r²SCAN run on Be3 Pd1 (I4/mmm) finished: theoretical band gap Eg = 0.00 eV
OFR2 run on Ni3 Pd4 (C2/m) finished: theoretical band gap Eg = 0.00 eV
r²SCAN run on B6 Ta5 (Cmmm) finished: theoretical band gap Eg = 0.00 eV
an optimally tuned hybrid with spin-orbit coupling run on RaAg2GeS4 (I-42m) finished: theoretical band gap Eg = 2.13 eV